First-principles data

Task: estimate the DFT (PBEsol) result for the (010) facet of lithium azide (LiN3) in #12 (6.6-Å-thick slab).
Answer: EA 2.00 eV

Task: estimate the r2SCAN+D3(BJ) result for the (010) monoclinic KGeF2Cl surface in #11 (8.8-Å-thick slab).
Answer: EA 2.18 eV

Task: estimate the HISS result for the (11-20) rhombohedral Sn2Ge3SeTe4 surface in #160 (8.7-Å-thick slab).
Answer: EA 3.92 eV

Q: What does r2SCAN+D3(BJ)+SOC give for a 2D form of monoclinic Zr2Hf3S4Se6 in #8 (2L)?
A: The EA is 5.15 eV.

Task: estimate the DFT (PBEsol) result for the (010) orthorhombic K2CsBr3 surface in #71 (6.9-Å-thick slab).
Answer: EA 1.44 eV

Task: estimate the DFT (PBEsol) result for the (11-20) rhombohedral AlCuSe2 surface in #160 (9.9-Å-thick slab).
Answer: EA 4.64 eV

Q: What does HSE06 hybrid DFT give for the (010) monoclinic AlGa4P3Sb2 surface in #8 (6.1-Å-thick slab)?
A: The EA is 4.69 eV.

Task: estimate the HSE06 hybrid DFT result for the (11-20) rhombohedral InYSe3 surface in #161 (14.1-Å-thick slab).
Answer: EA 4.71 eV

Task: estimate the r2SCAN meta-GGA result for the (11-20) rhombohedral ZnHg3MgTe5 surface in #160 (4.5-Å-thick slab).
Answer: EA 3.47 eV

Task: estimate the LDA+U+SOC result for a sheet of PuI3 in Cmcm (1 layer).
Answer: EA 4.77 eV

Task: estimate the HSE06 hybrid DFT result for the (0001) trigonal AgPt2Te3 surface in #164 (10.3-Å-thick slab) (remark: doubtful).
Answer: EA 4.63 eV

Task: estimate the HSE06 hybrid DFT result for the (11-20) rhombohedral AlIn4As3Sb2 surface in #160 (4.4-Å-thick slab).
Answer: EA 3.45 eV